DFT results

* gaseous Ga(GeH3)Cl2⁺, doublet, cation of: dichloro(germyl)gallium: ωB97X-D3(BJ) zero-point energy correction 0.691 eV, lowest harmonic wavenumber ν̃_min 30 1/cm, max. harmonic vib. freq. 2274 1/cm
* polar orthorhombic (Pca21) ZrO2 with Ce on 6.25% of the cation sites, +1% biaxially strained (001) film, disorder represented by a single Zr30Ce2O64 SQS, concerted polarization flip, polar and spacer layers exchanging roles: HSE06 on r2SCAN+rVV10 geometries calculated bandgap (at the transition state) 4.12 eV
* bare TiN(100), reaction IiPr → C9H15N2* + H* (by C-H scission, on the surface's metal atoms; IiPr = 1,3-diisopropylimidazol-2-ylidene), 1.16 nm² cell: optB88-vdW//r2SCAN+rVV10 (remark: r2SCAN+rVV10 missed its lab check on barriers) apparent barrier (transition state vs. separated reactants) -0.08 eV
* gas-phase dissociative ionization e⁻ + Mg(OH)(OiPr) → Mg(OH) + OiPr⁺ (rearranged) + 2 e⁻: r2SCAN-D4//ωB97X-D3(BJ) (remark: not checked against measurements) 0 K thermochemical threshold energy 9.52 eV